Simulation summary

compound & symmetry & method & ΔEf [eV/atom] \\
\hline
orthorhombic CsCuHgS₂ & Cmme & r²SCAN+rVV10 & -0.7 \\
monoclinic La₂O₂(CN₂) & C2/m & r2SCAN & -2.3 \\
rhombohedral Zr₃Al₄C₆ & R3̄m & r2SCAN & -0.6 \\
trigonal Li₂Cu₅S₅ & P3m1 & r2SCAN & -0.5 \\
hexagonal CsCaI₃ & P6₃/mmc & r²SCAN+rVV10 & -1.8 \\
Ba2TiWO6 & Fm-3m & r2SCAN & -3.0 \\
tetragonal Co₅Mn₃Te₈ & P4̄m2 & r2SCAN & -0.2 \\
HfTaO3(BO3) & R3 & PBE & -2.8 \\